Simulation summary

| Compound | Space group | Case | Method | Remark | Result |
|---|---|---|---|---|---|
| p(2×1)-O/Mo(110) (0.5 ML, threefold hollow) | - | O atom (bonded to H and C; donating an H bond to O) of intact adsorbed acetylacetone (enol), adsorbed at an areal density of 0.89/nm² | PBEsol ΔSCF on r2SCAN+rVV10 geometries | not checked against measurements; at best metastable, as a reacted form is lower | core-level O 1s binding-energy shift (relative to O bonded to H and C in gaseous Hacac, after adding the adsorbate-free surface's work function) -0.78 eV |
| uncharged aqueous species [Cd(HPO$_{4}$)(H$_{2}$O)$_{5}$] | - | octahedral, singlet, ligand bound by 1 phosphoryl O, protonated at phosphoryl O; ligand, in any protonation state: phosphate | B3LYP-D4/C-PCM with 12 explicit outer waters | - | average bond distance between Cd and the phosphoryl O of the ligand 2.299 Å; mean Cd–O(aqua) distance 2.357 Å; number of hydrogen bonds accepted from the solute by outer-shell water molecules 7; total number of HBs accepted from the outer solvating waters 7 |
| amorphous phase of InGaZnO$_{4}$ (270 K/ps quench) | - | In atom (neighbours O at 2.07, 2.07, 2.18, 2.21, 2.43 and 2.43 Å; nearest metal Zn at 2.93 Å; 7.57 Å from the defect) at an O vacancy holding one H (charge 0; as H on metal; the missing O was bonded to 2 In and 2 Zn; nearest metals Zn at 1.7 Å, Zn at 1.7 Å, In at 2.7 Å, Ga at 3.0 Å and In at 3.2 Å) | r2SCAN | not checked against measurements; a learned potential made the glass; the structure isn't a minimum in HSE06; it may ionize in a larger cell; this method's Ga and In couplings were 30 to 70% too small in two measured radicals; the isotropic part lacks core polarization; this form is never the stable one in HSE06 | ¹¹⁵In Fermi contact hyperfine coupling 47.7 MHz; A$_{min}$(¹¹⁵In) (hyperfine principal value of smallest magnitude) 47.0 MHz; A$_{mid}$(¹¹⁵In) (hyperfine principal value of intermediate magnitude) 47.3 MHz; ¹¹⁵In A-tensor principal value (largest by absolute value) 48.8 MHz |
| La-doped InGaZnO$_{4}$ (R3m, 25% of Zn sites substituted, 3.1×10²¹ cm⁻³) | - | crystalline, Ga and Zn in distinct layers, ordered neutral dopants, lattice constants fixed at pristine r2SCAN values, SOC neglected | HSE06 on r2SCAN geometries | not checked against measurements | carrier group velocity at the Fermi surface divided by that of the pristine host band, corrected for the array's zone folding 1.02; retained spectral weight (unfolded band, Fermi surface) 85 %; La band character at E$_{F}$ 3.7 %; host band weight on the substitution site before doping (at the Fermi surface) 2.0 % |
| the reaction Ru(Cp)* → Ru(cyclo[CCHCHCHCH])* + H* on Ru/Si-terminated CsCl-type RuSi(110) | - | - | rev-vdW-DF2 | this method missed its lab check | E$_{a}$ from the adsorbed reactant 1.44 eV |
| cubic CoSi$_{2}$ | Fm$\bar{3}$m, No. 225 | Cl$_{Si}$ defect | LAK + defect scattering theory | not checked against measurements | Δρ$_{0}$/c in the dilute limit 8.31 μΩ cm per at.% |
| hydroxyl-covered (0001) face of alpha-Al$_{2}$O$_{3}$ bearing 15.3 bridged OH groups per square nanometre | - | Hf atom (bonded to 4 I, and to 3 O of the surface) of intact adsorbed HfI4, adsorbed at an areal density of 0.73/nm² | PBEsol ΔSCF on r2SCAN+rVV10 geometries | not checked against measurements; less sure for a transition metal in a compound | XPS chemical shift of Hf 4f7/2 vs. Hf bonded to 4 I in HfI$_{4}$(g) -2.09 eV |
| In$_{2}$O$_{3}$ (amorphous) | - | O atom (bonded to 4 In; to 3 In without the defect; 2.66 Å from the defect) at an O vacancy holding one H (charge +1; as H on metal; the missing O was bonded to 3 In; nearest metals In at 1.6 Å, In at 2.2 Å, In at 2.4 Å, In at 3.1 Å and In at 3.8 Å) | r2SCAN | such values missed their lab check; a learned potential made the glass; includes a lasting rearrangement of the glass | ¹⁷O C_Q 4.17 MHz; η (EFG) 0.22 |
| the aqueous oxidation of the Si-Sn bond of SiH2(OH)-SnH3 (a cluster model of SiGeSn) by H2O2 | - | 3 further explicit waters, etchant at 1 mol/L, multistep oxidation | ωB97M-V/SMD//B3LYP-D4 | this method missed its lab check; a lower path may exist | gas-phase ΔE$_{el}$ part of the activation Gibbs energy at 25 °C 11.0 kJ mol⁻¹; implicit solvation term in ΔG‡ (25 °C) 17.4 kJ mol⁻¹; ZPE contribution to ΔG‡ at 25 °C 0.9 kJ mol⁻¹; ΔH‡_thermal (25 °C, excl. ZPE) -2.7 kJ mol⁻¹; -TΔS term in the Gibbs free energy barrier at 25 °C 55.8 kJ mol⁻¹ |
| monoclinic ZrO$_{2}$ | P2$_{1}$/c, No. 14 | C$_{O}$-H$_{i}$ complex, charge +1, on the O site with 3 Zr at 2.05 to 2.16 Å, atom: Zr with 6 O at 2.08 to 2.23 Å and 1 C at 2.20 Å, 2.2 Å from the defect | PBEsol ΔSCF on r2SCAN geometries | such values missed their lab check, which had only other elements | Zr 3d core-level shift relative to the perfect crystal -0.56 eV |
| gas-phase reaction Al(C2H5)2Cp → Al(C2H5)(CH2)Cp + CH3 | - | - | r2SCAN+rVV10//PBE0-D3(BJ) | not checked against measurements | enthalpy change for the reaction at 298 K 313.4 kJ mol⁻¹ |
| m-HfO$_{2}$ | - | Mo$_{Hf}$ defect, charge -1, spin 3/2, about C1 symmetry, nucleus: O with 3 Hf at 2.12 to 2.24 Å and 1 Mo at 2.23 Å, 2.23 Å from the atom with the most spin | HSE06 | - | ¹⁷O isotropic hyperfine coupling constant -3.85 MHz; anisotropic part b of the ¹⁷O hyperfine interaction (A∥ = a$_{iso}$ + 2b) 1.28 MHz; eQV_zz/h at the ¹⁷O nucleus -0.71 MHz; quadrupole asymmetry parameter 0.81; Voronoi atomic spin population ρ 0.060 electrons; atomic s spin population ρ$_{s}$ (PAW sphere) 0.001 electrons |